OsAmBa₂O₆ [#225] by r2SCAN meta-GGA => formation energy from the elements -2.58 eV per atom
ZnCa₂ [#140] by r2SCAN meta-GGA => formation energy from the elements -0.16 eV per atom
Rh₇La₄Sb₆ [#229] by r2SCAN meta-GGA => formation energy from the elements -0.92 eV per atom
NiN₈H₁₂O₆ [#165] by r²SCAN+rVV10 => formation energy from the elements -0.36 eV per atom; vs experiment: NiN8H12O6 (phase not stated): formation enthalpy = -448.7 kJ/mol (298 K)